Compound, Space group, Theory, Remark, Formation energy referenced to the I41/amd phases of LaMoO4 and YMoO4 [meV/atom]
LaYMo2O8, I-4m2, DFT (PBEsol), doubtful: the cell and its end members may not have kept one structure, 13.53